Computed values

formula	space group	method	formation energy [eV/atom]
Al₄N₂PAs	#156	PBEsol	-0.63
MgCdHgZnS₄	#6	HSE06	-0.88
MgInZr8Cu2	I4/mmm	r2SCAN	-0.16
PdPtBr₆	#148	PET-OMat-S (machine-learned potential)	-0.36